transition-state theory on optB88-vdW//r2SCAN+rVV10 run on TiN(111), with a full layer of O in the places of the next N, and H on one O in three, reaction O-[C6H11]* + HfCl4 → O-HfCl3* + [C6H11]Cl at a full inhibitor layer of 3-hexyne (bound by hexyne + H* → C6H11*; 3.1 per nm²), 1.62 nm² cell, gas at 10 Pa (remark: not checked against measurements; from a constrained structure, not a true saddle; with estimated vibrations) finished: log10 of the first-order rate constant for reaction of the adsorbed species, in s⁻¹, at 250 °C = -31.5
transition-state theory on rev-vdW-DF2//r2SCAN+rVV10 run on amorphous Si3N4 with 4.3 NH2 and 4.3 NH per nm², carrying the product of Ru(PhEt)(Et-chd) → Ru(PhEt)* + Et-chd, reaction Ru(PhEt)* + H2 → RuH(PhEt·H)*, 1.16 nm² cell, gas at 10 Pa (remark: not checked against measurements; a lower path may exist; a spin crossing wasn't calculated; includes a rearrangement of the surface; its edge-sharing tetrahedra may be unusually reactive; its electronic state is in doubt; one patch of a glass that a learned potential made; the precursor's own reaction is doubtful; the reference surface relaxed to a lower form; the slab has a lower form; the surface rearranged as it relaxed) finished: log10 of the first-order rate constant for reaction of the adsorbed species, in s⁻¹, at 250 °C = 8.9
transition-state theory on optB88-vdW//r2SCAN+rVV10 run on amorphous HfO2 surface with 6.7 F atoms per nm², reaction Hf(MeCp)2Me(OMe) → Hf(MeCp)2(OMe)* + Me* (Hf(MeCp)2Me(OMe) = methoxo(methyl)bis(methylcyclopentadienyl)hafnium), cell footprint 1.19 nm², gas pressure set to 10 Pa (remark: r2SCAN+rVV10 missed its lab check on sticking probabilities; a lower path may exist; crowded by its periodic images; one patch of a glass that a learned potential made; the slab has a lower form) finished: log10 of the first-order rate constant for reaction of the adsorbed species, in s⁻¹, at 250 °C = 4.6
transition-state theory on optB88-vdW//r2SCAN+rVV10 run on amorphous Al2O3 with 7.2 OH per 100 Å² of surface, reaction O-H* + MoO2Cl2 → O-MoO2Cl* + HCl at a full inhibitor layer of pinacolborane (bound by HBpin + H* → BC6H12O2* + H2; 2.7 per nm²), cell footprint 1.11 nm², gas pressure set to 10 Pa (remark: not checked against measurements; from a constrained structure, not a true saddle; one patch of a glass that a learned potential made; the slab has a lower form; with estimated vibrations) finished: log10 of the first-order rate constant for reaction of the adsorbed species, in s⁻¹, at 400 °C = 3.9
transition-state theory on HSE06-D3(BJ)//r2SCAN+rVV10 run on OH-terminated wurtzite ZnO(0001) with a bridging hydroxyl density of 5.6 nm⁻², reaction O-H* + Ru(dmbd)(CO)3 → O-Ru(CO)3(dmbd·H)* (Ru(dmbd)(CO)3 = tricarbonyl(2,3-dimethylbutadiene)ruthenium), cell footprint 1.08 nm², gas pressure set to 10 Pa (remark: r2SCAN+rVV10 missed its lab check on sticking probabilities; a lower path may exist; a lower, reacted state exists; the polar slab has an unscreened field; with estimated vibrations) finished: log10 of the first-order rate constant for reaction of the adsorbed species, in s⁻¹, at 250 °C = -4.5
transition-state theory on optB88-vdW//r2SCAN+rVV10 run on clean Cu(111), reaction [C6H6N]* + SiH2(NEt2)2 → NEt2* + [C6H6N]SiH2(NEt2) (SiH2(NEt2)2 = bis(diethylamino)silane) at a full inhibitor layer of aniline (bound by aniline → C6H6N* + ½ H2; 5.4 per nm²), cell footprint 1.48 nm², gas pressure set to 10 Pa (remark: not checked against measurements; a higher saddle may lie on the way; a surface atom is drawn up, over an unknown barrier; an unconfirmed saddle; the top may be a constrained point on the way into the layer; with estimated vibrations) finished: log10 of the first-order rate constant for reaction of the adsorbed species, in s⁻¹, at 250 °C = -10.4
transition-state theory on optB88-vdW//r2SCAN+rVV10 run on clean W(110), reaction Ru(tmm)(CO)3 → C7H5O3Ru* + H* (by C-H scission; Ru(tmm)(CO)3 = tricarbonyl(trimethylenemethane)ruthenium) at a full inhibitor layer of aniline (bound by aniline → C6H6N* + ½ H2; 2.7 per nm²), cell footprint 1.48 nm², gas pressure set to 10 Pa (remark: not checked against measurements; an unconfirmed saddle; with estimated vibrations) finished: log10 of the first-order rate constant for reaction of the adsorbed species, in s⁻¹, at 250 °C = -5.0
transition-state theory on ωB97M-V//r2SCAN+rVV10 run on OH-terminated a-WO3 (4.1 OH/nm²) as a model for tungsten native oxide, reaction C5H13O3Si* + H2O → C5H14O3Si + OH* at a full inhibitor layer of trimethoxy(propyl)silane (bound by Si(nPr)(OMe)3 + H* → SiC5H13O2* + CH4O; 2.0 per nm²), cell footprint 1.46 nm², gas pressure set to 10 Pa (remark: r2SCAN+rVV10 missed its lab check on layers' densities and losses; a higher saddle may lie on the way; one patch of a glass that a learned potential made; with estimated vibrations) finished: log10 of the first-order rate constant for reaction of the adsorbed species, in s⁻¹, at 250 °C = -4.1
transition-state theory on HSE06-D3(BJ)//r2SCAN+rVV10 run on amorphous SiO2 with 4.1 OH per nm², reaction [C8H17O3P]H* + MoCl5 → [C8H17O3P]MoCl4* + HCl at a full inhibitor layer of octylphosphonic acid (bound by OctPO3H2 + OH* → PC8H18O3* + H2O; 4.1 per nm²), less one molecule per cell,, 1.45 nm² cell, gas at 10 Pa (remark: not checked against measurements; from a constrained structure, not a true saddle; one patch of a glass that a learned potential made; the products lie above the transition state; the reference layer relaxed to a lower form; the slab has a lower form; with estimated vibrations) finished: log10 of the first-order rate constant for reaction of the adsorbed species, in s⁻¹, at 400 °C = 2.3
transition-state theory on HSE06-D3(BJ)//r2SCAN+rVV10 run on amorphous InGaZnO4 with 6.9 OH per 100 Å² of surface, reaction [C6H5N]H* + Ru(EtCp)2 → [C6H5N]Ru(EtCp)* + EtCpH (Ru(EtCp)2 = bis(ethylcyclopentadienyl)ruthenium) at a full inhibitor layer of aniline (bound by aniline + OH* → C6H6N* + H2O; 4.3 per nm²), cell footprint 1.16 nm², gas pressure set to 10 Pa (remark: not checked against measurements; from a constrained structure, not a true saddle; its electronic state is in doubt; one patch of a glass that a learned potential made; the slab has a lower form; with estimated vibrations) finished: log10 of the first-order rate constant for reaction of the adsorbed species, in s⁻¹, at 250 °C = -54.4
transition-state theory on rev-vdW-DF2//r2SCAN+rVV10 run on clean Ru(0001), reaction Si(OH)(OtBu)3 → C12H27O4Si* + H* (by O-H scission; Si(OH)(OtBu)3 = tris(tert-butoxy)(hydroxy)silane) at a full inhibitor layer of (dimethylamino)trimethylsilane (bound by SiMe3(NMe2) → SiC5H14N* + ½ H2; 1.9 per nm²), less one molecule per cell,, cell footprint 1.57 nm², gas pressure set to 10 Pa (remark: not checked against measurements; an unconfirmed saddle; with estimated vibrations) finished: log10 of the first-order rate constant for reaction of the adsorbed species, in s⁻¹, at 250 °C = 12.7, log10 of the backward rate constant (s⁻¹) at 250 °C = 10.4, log10 of the fraction of impinging molecules that react at 250 °C = -0.1
transition-state theory on rev-vdW-DF2//r2SCAN+rVV10 run on amorphous MoO3 with 4.1 OH per nm² (a model of molybdenum's native oxide), carrying the product of O-H* + Mo(NtBu)2(NMe2)2 → O-Mo(NtBu)2(NMe2)* + HNMe2, reaction Mo(NtBu)2(NMe2)* + H2 → MoH(NtBu)(NHtBu)(NMe2)*, 1.46 nm² cell, gas at 10 Pa (remark: not checked against measurements; from a constrained structure, not a true saddle; one patch of a glass that a learned potential made; with estimated vibrations) finished: log10 of the first-order rate constant for reaction of the adsorbed species, in s⁻¹, at 250 °C = 0.0
transition-state theory on optB88-vdW//r2SCAN+rVV10 run on hydroxylated monoclinic ZrO2(-111) with 4.5 bridging OH nm⁻², reaction [C4H8O]H* + MoCl5 → [C4H8O]MoCl4* + HCl at a full inhibitor layer of butanal (bound by butanal + H* → C4H9O*; 3.0 per nm²), less one molecule per cell,, cell footprint 1.33 nm², gas pressure set to 10 Pa (remark: not checked against measurements; other bonds change too; with estimated vibrations) finished: log10 of the first-order rate constant for reaction of the adsorbed species, in s⁻¹, at 400 °C = 10.3
transition-state theory on HSE06-D3(BJ)//r2SCAN+rVV10 run on Si0.5Ge0.5(100)-(2×1) with the dangling bond of each dimer atom saturated by one H, reaction Ge-H* + RuO4 → Ge-(RuO4·H)*, cell footprint 1.22 nm², gas pressure set to 10 Pa (remark: r2SCAN+rVV10 missed its lab check on sticking probabilities; a lower, reacted state exists; one random arrangement of the alloy; with estimated vibrations) finished: log10 of the first-order rate constant for reaction of the adsorbed species, in s⁻¹, at 250 °C = 12.1
transition-state theory on HSE06-D3(BJ)//r2SCAN+rVV10 run on Si(100)-(2×1) with one Si–NH2 and one Si–H per dimer and all Si–NH2 sites along the same edge of the row, reaction [C4H9S]* + Hf(NMe2)4 → NMe2* + [C4H9S]Hf(NMe2)3 (Hf(NMe2)4 = tetrakis(dimethylamido)hafnium) at a full inhibitor layer of butanethiol (bound by BuSH + NH2* → C4H9S* + NH3; 3.4 per nm²), less one molecule per cell,, cell footprint 1.18 nm², gas pressure set to 10 Pa (remark: not checked against measurements; from a constrained structure, not a true saddle; with estimated vibrations) finished: log10 of the first-order rate constant for reaction of the adsorbed species, in s⁻¹, at 250 °C = -0.6
transition-state theory on rev-vdW-DF2//r2SCAN+rVV10 run on clean Co(0001), reaction [C6H5N]H* + CoCp(CO)2 → [C6H5N]Co(CO)2* + CpH (CoCp(CO)2 = dicarbonyl(cyclopentadienyl)cobalt) at a full inhibitor layer of aniline (bound by aniline → C6H6N* + ½ H2; 2.0 per nm²), less one molecule per cell,, cell footprint 1.47 nm², gas pressure set to 10 Pa (remark: not checked against measurements; other bonds change too; with estimated vibrations) finished: log10 of the first-order rate constant for reaction of the adsorbed species, in s⁻¹, at 250 °C = 0.8
transition-state theory on optB88-vdW//r2SCAN+rVV10 run on bare CoSi2(111) slab with a Si-Co-Si top trilayer, reaction [C6H6N]* + MoCl5 → Cl* + [C6H6N]MoCl4 at a full inhibitor layer of aniline (bound by aniline → C6H6N* + H*; 3.6 per nm²), cell footprint 1.10 nm², gas pressure set to 10 Pa (remark: not checked against measurements; an unconfirmed saddle; the adsorbed precursor is ionized, so this holds only at about one per cell; with estimated vibrations) finished: log10 of the first-order rate constant for reaction of the adsorbed species, in s⁻¹, at 400 °C = -2.3
transition-state theory on optB88-vdW//r2SCAN+rVV10 run on uncovered cubic TaN(100) in a distorted form, reaction Hf(NEtMe)4 → C12H31HfN4* + H* (by C-H scission, with the H going to the surface's N; Hf(NEtMe)4 = tetrakis(ethylmethylamido)hafnium), cell footprint 1.54 nm², gas pressure set to 10 Pa (remark: r2SCAN+rVV10 missed its lab check on sticking probabilities; a structure isn't fully relaxed; its electronic state is in doubt; the ideal slab's distortion is peculiar to this cell; with estimated vibrations) finished: log10 of the first-order rate constant for reaction of the adsorbed species, in s⁻¹, at 250 °C = 3.5
transition-state theory on HSE06-D3(BJ)//r2SCAN+rVV10 run on H/4H-SiC(0001) (one H on every first-layer Si), reaction Si-H* + MoF6 → Si-MoF5* + HF, cell footprint 0.98 nm², gas pressure set to 10 Pa (remark: r2SCAN+rVV10 missed its lab check on sticking probabilities; an electron probably moves on adsorption; its electronic state is in doubt; on the hexagonally stacked one of this polytype's two terraces; with estimated vibrations) finished: log10 of the first-order rate constant for reaction of the adsorbed species, in s⁻¹, at 250 °C = -9.8